{"compound": "one Na atom on free-standing monolayer 1H-MoS2 with two S vacancies, one in each face and as close as they can be, at 6% biaxial tension", "system": "where it lands", "method": "r²SCAN+rVV10", "Bader charge of Na [e]": 0.89, "Hirshfeld moment of Na [μB]": 0.01, "net spin moment [μB]": 1, "shortest Na-S distance [Å]": 3.06, "shortest Na-Mo distance [Å]": 3.29}
{"compound": "CZr", "space_group": "Fm-3m", "system": "Na substituting for Zr", "method": "r2SCAN", "Bader charge of Na [e]": 0.80, "magnetic moment of Na [μB]": 0, "relaxation volume [Å³]": 2.5, "shortest Na-C distance [Å]": 2.48}
{"compound": "B2Hf", "space_group": "P6/mmm", "system": "Na_i migration", "method": "r2SCAN", "Bader charge of Na (in the lowest state) [e]": 0.66, "magnetic moment of Na (in the lowest state) [μB]": 0, "relaxation volume (in the lowest state) [Å³]": 16.9, "shortest Na-B distance (in the lowest state) [Å]": 2.04, "shortest Na-Hf distance (in the lowest state) [Å]": 2.14}
{"compound": "Ni3Si", "space_group": "Pm-3m", "system": "Na substituting for Si", "method": "r2SCAN", "Bader charge of Na [e]": 0.73, "magnetic moment of Na [μB]": 0.01, "relaxation volume [Å³]": 6.2, "shortest Na-Ni distance [Å]": 2.54}
{"compound": "IrO2", "space_group": "P42/mnm", "system": "Na substituting for Ir", "method": "r2SCAN", "Bader charge of Na [e]": 0.86, "magnetic moment of Na [μB]": 0, "relaxation volume [Å³]": 3.0, "shortest Na-O distance [Å]": 2.08}
{"compound": "Pd2Si", "space_group": "P-62m", "system": "vacancy-mediated migration of Na, on Pd's site, paired with a vacancy of Pd", "method": "r2SCAN", "Bader charge of Na (at the transition state) [e]": 0.78, "magnetic moment of Na (at the transition state) [μB]": 0, "relaxation volume (at the transition state) [Å³]": 6.5, "shortest Na-Pd distance (at the transition state) [Å]": 2.60, "shortest Na-Si distance (at the transition state) [Å]": 2.75}
{"compound": "Al3Ru2", "space_group": "I4/mmm", "system": "vacancy-mediated migration of Na, on Al's site, paired with a vacancy of Al", "method": "r2SCAN", "Bader charge of Na (in the lowest state) [e]": 0.74, "magnetic moment of Na (in the lowest state) [μB]": 0, "relaxation volume (in the lowest state) [Å³]": -1.4, "shortest Na-Al distance (in the lowest state) [Å]": 2.64, "shortest Na-Ru distance (in the lowest state) [Å]": 2.65}